DFT results

| formula | system | theory | remark | result |
|---|---|---|---|---|
| the reaction SiF2I* → SiF2* + I* on Ni/Si-terminated NiSi(010) (axes b < a < c) | - | harmonic transition-state theory on optB88-vdW//rev-vdW-DF2 | the same calculation in rev-vdW-DF2 missed its lab check on barriers | log10 of the forward rate constant in s⁻¹ at 200 °C 10.5; log10 of the forward rate constant in s⁻¹ at 300 °C 10.9; log10 of the forward rate constant in s⁻¹ at 400 °C 11.1; log10(k_rev/s⁻¹) at 300 °C, per site at unit coverages 6.2 |
| *Ta(C2H5)Br4 → *TaBr4 + *C2H5 on the Al-terminated (110) facet of Al3Ta | - | harmonic transition-state theory on r²SCAN+rVV10//rev-vdW-DF2 | the same calculation in rev-vdW-DF2 missed its lab check on barriers; the barrier may be too low, as DFT didn't follow the whole path | log10 of the forward rate constant in s⁻¹ at 200 °C 8.1; log10 of the forward rate constant in s⁻¹ at 300 °C 8.9; log10 of the forward rate constant in s⁻¹ at 400 °C 9.5; log10(k_rev/s⁻¹) at 300 °C, per site at unit coverages 0.6 |
| the reaction cyclo[CH2CH2CH2CH2CH2CH2]* → cyclo[CH2CH2CH2CH2CH2CH]* + H* on Mo/N-terminated β-Mo2N(001) | - | harmonic transition-state theory on optB88-vdW//rev-vdW-DF2 | the same calculation in rev-vdW-DF2 missed its lab check on barriers | log10 of the forward rate constant in s⁻¹ at 200 °C 4.9; log10 of the forward rate constant in s⁻¹ at 300 °C 6.1; log10 of the forward rate constant in s⁻¹ at 400 °C 7.0; log10(k_rev/s⁻¹) at 300 °C, per site at unit coverages 5.3; log10 γ at 300 °C, γ = reaction probability per gas-surface collision -2.4 |
| CCHCCHCO* → CHCCHC* + CO* on Ni(111) | - | harmonic transition-state theory on rev-vdW-DF2 | this method missed its lab check on barriers | log10 of the forward rate constant in s⁻¹ at 200 °C 6.9; log10 of the forward rate constant in s⁻¹ at 300 °C 8.1; log10 of the forward rate constant in s⁻¹ at 400 °C 9.0; log10(k_rev/s⁻¹) at 300 °C, per site at unit coverages 0.1 |
| the reaction Al(Me-amd)(CH3)2* → Al(Me-amd)(CH3)* + CH3* on Ru(0001) | Me-amd: N,N'-dimethylacetamidinate | harmonic transition-state theory on rev-vdW-DF2 | this method missed its lab check on barriers; a bond is so stretched that an adsorbate may be little more than its pieces | log10 of the forward rate constant in s⁻¹ at 200 °C 12.0; log10 of the forward rate constant in s⁻¹ at 300 °C 12.1; log10 of the forward rate constant in s⁻¹ at 400 °C 12.2 |
| loss of one H atom from adsorbed HCOOH to the Mo(110) surface, leaving HCOO* and H*, at a CH2CHCH2 precoverage of 2.7 per nm² | in-plane cell area 1.12 nm² | harmonic transition-state theory on rev-vdW-DF2 | this method missed its lab check on clean surfaces' barriers; the barrier may be too high, as the path starts above the reactants' lowest state | log10 of the forward rate constant in s⁻¹ at 200 °C 9.5; log10 of the forward rate constant in s⁻¹ at 300 °C 10.3; log10 of the forward rate constant in s⁻¹ at 400 °C 10.9; log10(k_rev/s⁻¹) at 300 °C, per site at unit coverages -3.3 |
| loss of one Cl ligand from Al(N(CH3)2)Cl2* to form Al(N(CH3)2)Cl* and Cl* on RuAl(100) with Al termination | - | harmonic transition-state theory on r²SCAN+rVV10//rev-vdW-DF2 | the same calculation in rev-vdW-DF2 missed its lab check on barriers | log10 of the forward rate constant in s⁻¹ at 200 °C 6.0; log10 of the forward rate constant in s⁻¹ at 300 °C 7.3; log10 of the forward rate constant in s⁻¹ at 400 °C 8.2; log10(k_rev/s⁻¹) at 300 °C, per site at unit coverages 12.0; log10 γ at 300 °C, γ = reaction probability per gas-surface collision 0.0 |
| reaction Rh(MeCp)* + O* → Rh(cyclo[C(CH2)CHCHCHCH])* + OH* on Rh(111) | - | harmonic transition-state theory on rev-vdW-DF2 | this method missed its lab check on barriers; the barrier may be too low, as DFT didn't follow the whole path | 200 °C forward rate constant per site at unit coverages, log10(k/s⁻¹) 2.1; 300 °C forward rate constant per site at unit coverages, log10(k/s⁻¹) 3.8; 400 °C forward rate constant per site at unit coverages, log10(k/s⁻¹) 5.1; log10(k_rev/s⁻¹) at 300 °C, per site at unit coverages 4.8 |